| Crystal | Symmetry | System | Functional | Adsorption energy of atomic hydrogen on a surface anion [eV] |
|---|---|---|---|---|
| (023)-oriented orthorhombic magnesium vanadium oxide MgV2O5 surface | Cmcm | on: anion, u: V 3.2 | r2SCAN+U with 3.2 eV on V | -1.27 |
| (100)-oriented orthorhombic yttrium molybdenum oxide YMoO3 surface | Pnma | on: anion, u: Mo 0 | r2SCAN+U with 0 eV on Mo | 0.08 |
| TmVO4 | I41/amd | (100) surface | r2SCAN meta-GGA | 0.21 |
| (0001)-oriented rhombohedral iron chromium oxide FeCrO3 surface | R-3 | - | r2SCAN+U | -0.70 |
| Zn2CoTeO6 | R3 | (2-1-16) surface, on: anion | r2SCAN+U | -1.58 |
| (001)-oriented orthorhombic manganese vanadium oxide MnVO4 surface | Imma | on: anion, u: Mn 3.5 | r2SCAN+U with 3.5 eV on Mn | -0.96 |
| (110)-oriented tetragonal iron tungsten oxide Fe2WO6 surface | P4_2/mnm | on: anion | r2SCAN+U | -1.01 |
| BaWTeO5F2 | P21/c | (100) surface | r2SCAN meta-GGA | 0.51 |